At the DFT (PBEsol) level, CsCrTe2 (R3m, no. 160) (+1% biaxial strain in the (0001) plane, other dimensions held) shows a calculated band gap of 0.60 eV. At the r²SCAN+D3(BJ) level, C4H16Cl6N2Pt (Immm) (-0.8% uniaxial strain along [100]) (remark: doubtful) shows a hole mass (harmonic mean over directions) of 4.720 m_e. According to HSE06+D3, W2Mo2S2Te5Se (Cm) (+1.5% biaxial strain in the (001) plane) has a volume of 23.5 Å³/atom. According to r²SCAN+rVV10, Mn3Al2Si (Cmmm, no. 65) has a net moment of 1.24 μB/atom. According to EAM (force field), Ni2AuAl5 (P2, no. 3) has a volume of 15.5 Å³/atom. At the HSE06 hybrid DFT level, Y3LuS4Te2 (P-1, no. 2) (P-1 order with 43% unlike pairs) (remark: doubtful: it includes the strain energy of another functional's geometry) shows an energy relative to the C2 order of 0.430 meV/atom. According to r2SCAN meta-GGA, MnPd4In5 (P4/mmm) has a net moment of 0.36 μB/atom. According to MACE-MPA-0+D3(BJ) (machine-learned potential), IrSeSO8 (Cm, no. 8) has a shear modulus (Hill average) of 5.90 GPa, a Young's modulus (Hill average) of 15.27 GPa and a Poisson's ratio (Hill average) of 0.293.